Simulation summary

| compound | space group | method | lowest zone-centre optic mode frequency (negative when imaginary) [1/cm] |
|---|---|---|---|
| SrIrNiB₂ | I4̄m2 | GGA-PBEsol | 108.4 |